We ran hybrid DFT (HSE06) on a pair made of a substitutional boron dopant and a substitutional zinc dopant in Si (charge 0, spin 1/2, about Cs symmetry, nucleus: Si with 3 Si at 2.33 to 2.36 Å and 1 Zn at 2.34 Å, 4.02 Å from the atom with the most spin) (remark: the ground state is unsure; probably depends on the cell's size) and found that its integrated spin magnetization in the atom's Voronoi volume is 0.001 electrons, its N$_{s}$↑ − N$_{s}$↓ in the atom's PAW sphere is -0.002 electrons, its spin-up minus spin-down p occupation in the atom's PAW sphere is -0.001 electrons and its d-projected spin magnetization within the atom's PAW sphere is 0.002 electrons.
When interstitial Ta in 4H-SiC (P63mc) (4H polytype, charge 0, spin 1/2, about C3v symmetry, nucleus: C with 4 Si at 1.86 to 1.88 Å, 3.72 Å from the atom with the most spin, mean of 3 alike) is calculated with r2SCAN on HSE06 geometries, the integrated spin magnetization in the atom's Voronoi volume is 0.006 electrons.
We ran hybrid DFT (HSE06) on a pair made of hafnium-site aluminum and oxygen-site nitrogen in monoclinic HfO$_{2}$ (charge +3, spin 1/2, on the O site with 3 Hf at a mean 2.08 Å, about C1 symmetry, nucleus: Hf with 7 O at 2.05 to 2.29 Å, 3.21 Å from the atom with the most spin) and found that its integrated spin magnetization in the atom's Voronoi volume is 0.011 electrons, its N$_{s}$↑ − N$_{s}$↓ in the atom's PAW sphere is 0.001 electrons, its spin-up minus spin-down p occupation in the atom's PAW sphere is 0.002 electrons and its d-projected spin magnetization within the atom's PAW sphere is 0.007 electrons.
We ran DD-PBE0 on HSE06 geometries on interstitial N in α-quartz SiO2 (P3221) (charge 0, spin 1/2, about C1 symmetry, nucleus: Si with 4 O at 1.61 Å, 3.73 Å from the atom with the most spin) and found that its integrated spin magnetization in the atom's Voronoi volume is 0.000 electrons.